Task: estimate the DFT-HSE06 result for Ga₄SnSb₂S (space group No. 121).
Answer: calculated energy band gap 0.7 eV

Q: What does DFT-PBEsol give for Pb₇S₅Se₂ (space group No. 160)?
A: The directional harmonic mean hole mass ⟨1/m_h*⟩⁻¹ is 0.803 m₀, the second-order elastic constant C11 is 61.82 GPa, the second-order elastic constant C12 is 55.53 GPa, the second-order elastic constant C13 is 6.79 GPa and the second-order elastic constant C33 is 21.86 GPa.

Task: estimate the SOGGA result for Ag₂RbPS₄ (space group No. 121).
Answer: second-order elastic constant C13 34.95 GPa, second-order elastic constant C33 44.04 GPa, second-order elastic constant C44 10.06 GPa, VRH Poisson's ratio 0.368, longitudinal wave velocity of the polycrystalline aggregate 3.868 km/s and isotropic aggregate V_S 1.769 km/s

Q: What does mBEEF give for Ba₂SrO₃ (space group No. 63)?
A: The E_mix (ref. BaO and SrO, both P63/mmc) is 13.57 meV per atom.

Q: What does DFT (LDA) give for B₄N₃P (space group No. 8) (-1.5% biaxial strain in the (001) plane)?
A: The calculated direct band gap is 0.906 eV.

Q: What does TASK give for Cs₂SrSn₂S₄ (space group No. 12)?
A: The directional harmonic mean hole mass ⟨1/m_h*⟩⁻¹ is 0.894 m₀.

Task: estimate the DFT-PBEsol result for wurtzite Si₀.₅Ge₀.₅ (at 2 GPa).
Answer: lowest Γ-point phonon frequency excluding acoustic modes (imaginary reported as negative) 62.91 cm^-1

Q: What does DFT-HSE06 give for Sr4Au4BiSb3 (space group P-43m)?
A: The enthalpy of formation is -0.8 eV/atom.

Q: What does SOGGA give for defect chalcopyrite CdAl₂Se₄ (space group No. 82)?
A: The lowest Γ-point phonon frequency excluding acoustic modes (imaginary reported as negative) is 64.06 cm^-1, the average high-frequency dielectric constant is 6.607, the directionally averaged long-wavelength refractive index is 2.570 and the double refraction (n_e − n_o) is -0.022.

Q: What does DFT-PBEsol give for SrPdO₃ (space group No. 12) (on the lattice of BaPdO3)?
A: The lowest Γ-point phonon frequency excluding acoustic modes (imaginary reported as negative) is -84.60 cm^-1, the average high-frequency dielectric constant is 5.548 and the directionally averaged long-wavelength refractive index is 2.355.

Task: estimate the MACE-MPA-0 (machine-learned potential) result for CsTlPdS₂ (space group No. 8).
Answer: cell volume per atom 30 Å³ per atom

Task: estimate the DFT-PBEsol result for Sr₂Ag₂AsPO₈ (space group No. 38) (remark: without LO-TO splitting).
Answer: highest Γ-point phonon frequency 984 cm^-1

Task: estimate the HSE03+SOC result for VW₃N₄ (space group No. 38).
Answer: DOS within ~0.2 eV of E_F 0.433 states/eV per atom

Task: estimate the DFT-HSE06 result for Re₃Si₄ (space group No. 139) (at 16 GPa).
Answer: cell volume per atom 12 Å³ per atom

Q: What does DFT-PBEsol give for YZnGa₂Al₄ (space group No. 123) (remark: without LO-TO splitting)?
A: The highest Γ-point phonon frequency is 301 cm^-1.

Task: estimate the DFT-r2SCAN result for ZrTi₅Ga₂N₂ (space group No. 38).
Answer: cell volume per atom 14 Å³ per atom

Q: What does SevenNet-l3i5 (machine-learned potential) give for Cd3Hg2SSe4 (space group R3m)?
A: The enthalpy of formation is -0.5 eV/atom.

Q: What does DFT-r2SCAN give for W₃SiGe₅ (space group No. 5) (+5.4% shear strain between [001] and [010])?
A: The E_strain is 14.73 meV per atom and the shear component of the stress tensor is 5.930 GPa.

Q: What does rVV10 give for WVMo2S8 (space group P-6m2) (on the lattice of WHfMo2S8)?
A: The DOS within ~0.4 eV of E_F is 0.149 states/eV per atom, the near-E_F spin polarization is -38.78 % and the maximum local spin moment is 0.817 Bohr magnetons.

Q: What does SevenNet-l3i5 (machine-learned potential) give for In₂PbBr₂I₂ (space group No. 12)?
A: The lowest Γ-point phonon frequency excluding acoustic modes (imaginary reported as negative) is 22.67 cm^-1.

Q: What does PET-OMat-S (machine-learned potential) give for GaAl₂As₃ (space group No. 20)?
A: The polycrystalline shear modulus in the Voigt-Reuss-Hill approximation is 39.93 GPa, the Young's modulus (Voigt–Reuss–Hill average) is 99.21 GPa, the VRH Poisson's ratio is 0.242, the empirical-model Hv is 6.029 GPa, the longitudinal wave velocity of the polycrystalline aggregate is 5.364 km/s and the isotropic aggregate V_S is 3.128 km/s.

Task: estimate the r2SCAN+D3(BJ) result for NbW (space group Fd-3m).
Answer: calculated energy band gap 0.0 eV

Q: What does DFT-r2SCAN give for Zr₄PtGe (space group No. 97)?
A: The bulk resistivity at room temperature is 93 μΩ-cm.

Q: What does evGW0@r2SCAN give for CaC2-type BaO₂ (-4.5% biaxial strain in the (110) plane)?
A: The calculated energy band gap is 4.1 eV.

Q: What does HISS give for YVOSe₂ (space group No. 12) (at 2.5 GPa)?
A: The maximum local spin moment is 1.926 Bohr magnetons.

Task: estimate the DFT-r2SCAN result for Ge2O3 (space group R-3) (remark: doubtful: it includes the strain energy of another functional's geometry).
Answer: enthalpy of formation -1.6 eV/atom

Q: What does DFT-PBEsol give for Y₂AlInO₆ (space group No. 8) (-1% biaxial strain in the (100) plane)?
A: The E_strain is 2.184 meV per atom and the average in-plane stress (tensile positive) is -2.784 GPa.

Q: What does QSGW give for ordered Sn₀.₅Si₀.₅O₂ (space group No. 65) (-3% biaxial strain in the (001) plane)?
A: The calculated energy band gap is 6.2 eV.

Q: What does PET-MAD-S 1.6 (machine-learned potential) give for PdPbF₆ (space group No. 166)?
A: The lowest Γ-point phonon frequency excluding acoustic modes (imaginary reported as negative) is -88.37 cm^-1.

Task: estimate the DFT (LDA) result for BaSn₂ (space group No. 194).
Answer: enthalpy of formation -0.7 eV/atom

Task: estimate the DFT-PBEsol result for Au3SiF7 (space group Cm) (on the lattice of Ag3SiF7).
Answer: DOS within ~0.4 eV of E_F 0.243 states/eV per atom

Task: estimate the DFT-r2SCAN result for Li₆Ag₂B (space group No. 225) (on the lattice of Pd6Ag2B).
Answer: average distance from each atom to its closest neighbor 2.273 Å and average distance from the Li site to the atoms in its nearest-neighbour shell 2.104 Å